Computed values

bare (10-10)-oriented GaN substrate, etch step *NH2 + *NH → *N + NH3(g) (NH3 forming from NH2 and a neighbouring NH; once the site has reacted with 3 HBr), A_cell = 0.99 nm²
functional: r2SCAN+rVV10
remark: not checked against measurements; a better way to the gas may need less; includes a rearrangement after desorption
desorption energy of the gaseous product: 1.36 eV

fluorinated m-HfO2(-111) with 18.3 F/nm², ligand transfer F* + TiCl4 → Cl* + TiFCl3, which hands Cl to a top Hf atom (originally bonded to 5 F and 3 O; already with 2 Cl in place of as many F; already 2.8 Å from its original site), 1.31 nm² slab cell
functional: RPBE//r2SCAN+rVV10
remark: not checked against measurements; includes a rearrangement after desorption; the starting surface has a lower form; the surface is metastable, as it has a lower form
desorption energy of the gaseous product: -1.68 eV

bixbyite-structure In2O3(111) surface hydroxylated with 3.4 bridge-bonded OH per nm², reaction O-H* + Ga(NMe2)3 → O-Ga(NMe2)2* + HNMe2 (first ligand exchange), in-plane supercell area 1.78 nm²
functional: rev-vdW-DF2//r2SCAN+rVV10
remark: not checked against measurements; includes a rearrangement after desorption; the path is probably at a poor site
desorption energy of the gaseous product: -0.02 eV

Si(110):H (1 H per top Si), etch step (*Si)SiCl3 → *SiCl + SiCl2(g) (SiCl2 leaving; once the site has reacted with 2 HCl), A_cell = 1.25 nm²
functional: rev-vdW-DF2//r2SCAN+rVV10
remark: r2SCAN+rVV10 missed its lab check on desorption; may include the relief of strain in an etched pit; other bonds change too
desorption energy of the gaseous product: 0.40 eV

trimethylsilylated α-cristobalite SiO2(101), with 2.4 OSiMe3 and 2.4 OH per nm², reaction O-H* + AlMe3 → O-AlMe2* + CH4 (first ligand exchange), A_cell = 1.63 nm²
functional: HSE06-D3(BJ)//r2SCAN+rVV10 with a ωB97M-V cluster correction
remark: not checked against measurements; includes a rearrangement after desorption
desorption energy of the gaseous product: -0.19 eV

(2×1)-reconstructed Si0.5Ge0.5(100) surface with each dimer atom terminated by one chlorine atom, etch step (*Si)SiCl3 + *Ge-Cl → *Si-*Ge + SiCl4(g), where the two that stay were already bonded before the step (SiCl4 leaving, with a neighbour's Cl; once the site has reacted with 2 Cl2), Si site with initial bond lengths Si–Cl 2.05, 2.05, 2.06 Å and Si–Si 2.46 Å, 2.46 Å bond cleaved, 1.22 nm² cell
functional: r2SCAN+rVV10
remark: this method missed its lab check on desorption; includes a rearrangement after desorption; includes the strain of a crowded layer; may include the relief of strain in an etched pit; one random arrangement of the alloy
desorption energy of the gaseous product: -0.23 eV

Ge(110):H (1 H per top Ge), etch step (*Ge)(*GeH)2Ge• + Br2(g) → (*Ge)(*GeH)2GeBr + Br(g) (the dangling bond taking Br from Br2), A_cell = 1.36 nm²
functional: RPBE//r2SCAN+rVV10
remark: not checked against measurements
desorption energy of the gaseous product: 0.46 eV

(001)-oriented SnF4 surface, ligand transfer F* + BCl3 → Cl* + BFCl2, which hands Cl to a top Sn atom (originally bonded to 6 F; already with 2 Cl in place of as many F), 1.65 nm² slab cell
functional: ωB97M-V//r2SCAN+rVV10
remark: not checked against measurements; includes a rearrangement after desorption; the product has a lower form
desorption energy of the gaseous product: 0.01 eV

W(110) with 0.9 Cl per nm² on its terrace, etch step *WO + *Cl → WOCl(g) (the W is an adatom, and takes Cl from the terrace), 1.13 nm² cell
functional: r2SCAN+rVV10
remark: not checked against measurements; the open-shell product is less sure
desorption energy of the gaseous product: 6.73 eV